Simulation summary

Formula  Functional  Distance from Cu to the nearest Ta [Å]
substitutional Cu at the Ta site 1.2 Å below the Si-terminated TaSi₂(101̄2) surface  rev-vdW-DF2  3.00